DFT results

At the DFT-PBE level, MgPb3Se4 in R-3m, No. 166 shows an electron effective mass of 0.23 m_0.
Experimentally, Si (diamond, Fd-3m) has a smallest direct gap of 3.45 eV (single crystal, onset of direct transitions). At the HSE06@PBE level, hexagonal diamond Si shows a calculated lowest direct bandgap of 1.626 eV.